We ran LAK on r²SCAN geometries on a Ga atom (bonded to 4 O; to 5 O without the defect; 2.21 Å from the defect) at an O vacancy (charge +2; the missing O was bonded to 1 In and 2 Ga; nearest metals Ga at 1.9 Å, Ga at 2.2 Å, In at 2.3 Å, Zn at 2.8 Å and Zn at 2.9 Å) in amorphous InGaZnO4 (remark: such values missed their lab check; a learned potential made the glass) and found that its ⁷¹Ga quadrupole coupling C_Q (eQV_zz/h) is 20.5 MHz.